Computed values

formula	system	theory	remark	result
model native oxide of W: a-WO₃, 4.1 OH nm⁻²	reaction O-H* + Ru(tmm)(CO)3 → O-Ru(CO)3(tmm·H)* (Ru(tmm)(CO)3 = tricarbonyl(trimethylenemethane)ruthenium) at a full inhibitor layer of (dimethylamino)trimethylsilane (bound by SiMe3(NMe2) + H* → SiC3H9* + C2H7N; 2.7 per nm²), A = 1.46 nm² per cell	HSE06-D3(BJ)//r2SCAN+rVV10	not checked against measurements; one patch of a glass that a learned potential made	reaction energy (from the separated reactants to the adsorbed products) 2.45 eV
reaction Mo(CH2CHCH2)Cp(CO)2* + O* → Mo(CH2CHCH2)Cp(CO)* + CO2* on Mo(110)	-	optB88-vdW//rev-vdW-DF2	this method puts whole depositions too far uphill	reaction energy (each species adsorbed separately) 1.41 eV
reaction N2* → 2 N* on Si-terminated C54-TiSi2(111)	-	r2SCAN+rVV10//rev-vdW-DF2	not checked against measurements	reaction energy (each species adsorbed separately) -2.16 eV
the reaction AlH(CH3)* → Al(CH3)* + H* on Al/Ir-terminated IrAl(110)	-	rev-vdW-DF2	this method puts whole depositions too far uphill; a bond is so stretched that an adsorbate may be little more than its pieces	reaction energy (each species adsorbed separately) -0.08 eV
Mo(NH₂)Br₄* decomposition to Mo(NH)Br₄* + H* over Mo/N-terminated β-Mo₂N(001)	-	rev-vdW-DF2	this method puts whole depositions too far uphill	reaction energy (each species adsorbed separately) -0.01 eV
the reaction CC(CF3)O* → CF3CO* + C* on Rh(111)	-	RPBE//rev-vdW-DF2	not checked against measurements	reaction energy (each species adsorbed separately) 0.02 eV
reaction Al(acac)(CH3)* → Al(acac)* + CH3* on Al/Rh-terminated RhAl(110)	acac: acetylacetonate	rev-vdW-DF2	this method puts whole depositions too far uphill	reaction energy (each species adsorbed separately) 0.30 eV
reaction Ni(Cp)* → Ni(cyclo[CCHCHCHCH])* + H* on Ni-terminated δ-Ni2Si(100) (axes b < a < c)	-	RPBE//rev-vdW-DF2	this method puts whole depositions too far uphill	reaction energy (each species adsorbed separately) 0.68 eV
*CH₂NH → *CHNH + *H on the Co/Si-terminated CoSi(100) facet	-	r2SCAN+rVV10//rev-vdW-DF2	not checked against measurements; the slab's lower magnetic state isn't used	reaction energy (each species adsorbed separately) 0.59 eV
H loss from cyclo[CH₂CH₂CH₂CH₂CHCH]* to the surface, giving cyclo[CH₂CH₂CH₂CHCHCH]* + H*, on Ir(211)	-	RPBE//rev-vdW-DF2	not checked against measurements	reaction energy (each species adsorbed separately) -0.82 eV
amorphous Al₂O₃ with 7.2 OH/nm²	reaction OH* + APTES → C9H22NO3Si* + H2O (APTES = (3-aminopropyl)triethoxysilane), A = 1.11 nm² per cell	optB88-vdW//r2SCAN+rVV10	not checked against measurements; one patch of a glass that a learned potential made; the slab has a lower form	reaction energy (from the separated reactants to the adsorbed products) -1.69 eV; reaction energy (from the separated reactants to the separated products) -0.75 eV; desorption energy of the gaseous product 0.95 eV
amorphous SiOCN with 11% H (modelled as Si40O40N18C10H14)	reaction Si-O + H2 → Si-H + H-O of one molecule with one Si-O bond, at one 1.66 Å bond picked for a low product, with the attacked Si bonded to 2 O, 1 N and 1 C, and the leaving O to 2 Si at an angle of 172° to the bond	PBE0-D3(BJ) on r2SCAN+rVV10 geometries	the same calculation in r2SCAN+rVV10 missed its lab check on reaction energies; the glass is a bond-switching model	reaction energy (from the free gas and the empty glass, negative if favourable) -0.18 eV
the reaction Ti(NH2)Br4* → Ti(NH2)Br3* + Br* on N/Ti-terminated TiN(100)	-	RPBE//rev-vdW-DF2	this method puts whole depositions too far uphill	reaction energy (each species adsorbed separately) -0.88 eV
amorphous SiO₂ with 4.1 OH/nm²	reaction [C4H10O3P]* + Ru(tmm)(CO)3 → [C4H10O3P]Ru(tmm)(CO)2* + CO (Ru(tmm)(CO)3 = tricarbonyl(trimethylenemethane)ruthenium) at a full inhibitor layer of butylphosphonic acid (bound by BuPO3H2 + OH* → PC4H10O3* + H2O; 3.4 per nm²), A = 1.45 nm² per cell	ωB97M-V//r2SCAN+rVV10	not checked against measurements; one patch of a glass that a learned potential made; the slab has a lower form	reaction energy (from the separated reactants to the adsorbed products) 0.18 eV; reaction energy (from the separated reactants to the separated products) 0.49 eV
reaction Ru(EtCp)2* + O* → Ru(EtCp)* + cyclo[C(CH2CH3)(O)CHCHCHCH]* on Ru(0001)	-	rev-vdW-DF2	this method puts whole depositions too far uphill	reaction energy (each species adsorbed separately) -0.78 eV
Cu(111) with 4.6 F/nm² on the terrace	etch step *CuF + *F → CuF2(g) (the Cu is an adatom, and takes F from the terrace), surface area of 0.88 nm² per cell	r2SCAN+rVV10	not checked against measurements; the open-shell product is less sure	reaction energy (to the separated products) 2.71 eV; desorption energy of the gaseous product 3.13 eV
Al(Me-amd)I2* → Al(Me-amd)I* + I* on the Al/Co-terminated CoAl(110) surface	Me-amd: N,N'-dimethylacetamidinate	optB88-vdW//rev-vdW-DF2	this method puts whole depositions too far uphill; an adsorbate has partly split; a bond is so stretched that an adsorbate may be little more than its pieces	reaction energy (each species adsorbed separately) -0.30 eV
wz-CoO(0001) with 5.7 bridging OH nm⁻², as a model of the native oxide on cobalt	reaction MoCl5 → MoCl5* (between the inhibitors) at a full inhibitor layer of acetic acid (bound by AcOH + OH* → C2H3O2* + H2O; 5.7 per nm²), less one molecule per cell,, A = 1.40 nm² per cell	optB88-vdW//r2SCAN+rVV10	not checked against measurements; its electronic state is in doubt; this method nearly closes the oxide's gap	reaction energy (from the separated reactants to the adsorbed products) -2.09 eV
cleavage of hydrogen from surface-bound CH₂NH₂, with CHNH₂ and H both staying adsorbed, on RuAl(100) terminated by aluminum	-	RPBE//rev-vdW-DF2	not checked against measurements	reaction energy (each species adsorbed separately) 1.29 eV
reaction C2* → 2 C* on Si-terminated tetragonal WSi2(112)	-	optB88-vdW//rev-vdW-DF2	not checked against measurements; the surface itself rearranges	reaction energy (each species adsorbed separately) 0.17 eV
low-k organosilicate glass (SiCOH) with a 1:1 CH3:Si ratio (Si₂₂C₂₂O₃₃H₆₆ supercell)	reaction Si-CH3 + HF → Si-F + CH4 of one molecule with one Si-CH3 bond, one bond chosen for product stability, 1.85 Å long, coordination 3 O + 1 C at the attacked Si and 3 H + 1 Si at the leaving C, angles to the bond at that C 110°, 110°, 113°	r2SCAN on r2SCAN+rVV10 geometries	the same calculation in r2SCAN+rVV10 missed its lab check on reaction energies; the glass is a bond-switching model	reaction energy (from the free gas and the empty glass, with the by-product removed to the gas, negative if favourable) -1.86 eV
surface step cyclo[CH₂CH₂CH₂CHCH]* → cyclo[CH₂CH₂CHCHCH]* + H* on the Ru/Si-terminated CsCl-type RuSi(110) surface	-	RPBE//rev-vdW-DF2	not checked against measurements	reaction energy (each species adsorbed separately) 0.58 eV
Ge(001)-2×1, otherwise covered with H, at −3.0% in-plane strain	reaction Cl* + H* → HCl(g) (recombinative desorption; both atoms leave one Ge atom) with both atoms from the first of two neighbouring top atoms that aren't dimerised (GeH-Cl and GeH-H), A = 2.41 nm² per surface cell	r2SCAN+rVV10	not checked against measurements	reaction energy (to the separated products) 1.42 eV; reaction energy (to the adsorbed products, before desorption) 1.18 eV; desorption energy of the gaseous product 0.24 eV
amorphous HfO₂ with 6.7 OH/nm²	reaction O-H* + Hf(NMe2)4 → O-Hf(NMe2)3* + HNMe2 (Hf(NMe2)4 = tetrakis(dimethylamido)hafnium) at a full inhibitor layer of (dimethylamino)trimethylsilane (bound by SiMe3(NMe2) + H* → SiC3H9* + C2H7N; 2.5 per nm²), A = 1.19 nm² per cell	r2SCAN+rVV10	not checked against measurements; a surface atom is drawn up, over an unknown barrier; one patch of a glass that a learned potential made	reaction energy (from the separated reactants to the adsorbed products) -0.46 eV; reaction energy (from the separated reactants to the separated products) -0.04 eV